Ti3WSe5S3 [P3m1, no. 156] / rVV10 / density of states within about 0.4 eV of the Fermi level 0.357 states/eV per atom
SnMo2WTe8 [Pm, no. 6] / vdW-DF-C09 / density of states within about 0.4 eV of the Fermi level 0.450 states/eV per atom
Ag3Li [Pm-3m, no. 221] / PBEsol / density of states within about 0.4 eV of the Fermi level 0.279 states/eV per atom / Drude plasma energy (mean over directions) 8.011 eV / resistivity times mean free path, ρλ (mean over directions) 9.157 10⁻¹⁶ Ω m²
ordered Ge0.5Si3Sn0.5C3 [Cm, no. 8], neutral vacancy on the Si sublattice (V_{Si}) (site 3 of 6), periodic cell with 42 atoms / PBE / density of states within about 0.4 eV of the Fermi level 0.200 states/eV per atom
Cu4SrAs2 [R-3m, no. 166] / PBE / density of states within about 0.4 eV of the Fermi level 0.224 states/eV per atom
AgAu4Y [F-43m, no. 216] / PBEsol / density of states within about 0.4 eV of the Fermi level 0.479 states/eV per atom
Li2IrIn [F-43m] / PW91 / density of states within about 0.4 eV of the Fermi level 0.317 states/eV per atom
Ni5Zr [F-43m, no. 216], Co substitutional on Ni (Co_{Ni}) (16-fold site), on 1 of 20 sublattice sites / LDA (remark: doubtful) / density of states within about 0.4 eV of the Fermi level 1.105 states/eV per atom / spin polarisation near the Fermi level -22.44 % / net spin moment of the cell 3.13 μB
PtBaP [P213, no. 198], Te substitutional on P (Te_{P}), Te doping level: 25% / PBE / density of states within about 0.4 eV of the Fermi level 0.445 states/eV per atom
TiHfCN [P4mm] / r²SCAN+rVV10 / density of states within about 0.4 eV of the Fermi level 0.255 states/eV per atom
Ba3Sr2Al9 [R3m] / LAK / density of states within about 0.4 eV of the Fermi level 0.401 states/eV per atom
ordered Hf0.5Zr0.5C [R-3m, no. 166], neutral native Zr interstitial (Zr_{i}), periodic cell with 28 atoms / PBEsol / density of states within about 0.4 eV of the Fermi level 0.245 states/eV per atom
TiZrNTe2, Sb substituting for Zr in a sheet, 1 in 7 / r²SCAN+D3(BJ) / density of states within about 0.4 eV of the Fermi level 0.413 states/eV per atom
B1 InP, Sn substitutional on In (Sn_{In}), on 1 of 16 sublattice sites / PBE (remark: doubtful) / density of states within about 0.4 eV of the Fermi level 0.483 states/eV per atom
Ni2ZnO4 [I41/a] / PBEsol+U / density of states within about 0.4 eV of the Fermi level 0.238 states/eV per atom / spin polarisation near the Fermi level 99.96 % / largest spin moment on one atom 1.169 μB
TiAgCs2F6 [Fm-3m, no. 225] / RPBE (remark: doubtful) / density of states within about 0.4 eV of the Fermi level 0.391 states/eV per atom / spin polarisation near the Fermi level 98.82 %